Computed values

formula, case, method, remark, "Zn 1s binding energy shift without final-state effects, relative to the Zn average in the defect-free film [eV]", "Zn 1s binding energy shift in the initial-state approximation, relative to the same atom without the defect [eV]"
InGaZnO4 in the amorphous phase, "Zn atom (bonded to 4 O; 3.16 Å from the defect) at an O vacancy (charge 0; the missing O was bonded to 2 In, 1 Ga and 1 Zn; nearest metals Ga at 1.4 Å, In at 2.0 Å, Zn at 2.5 Å, In at 2.7 Å and Zn at 3.2 Å)", r2SCAN, not checked against measurements; a learned potential made the glass; with the core hole its sign may differ, -0.33, -0.12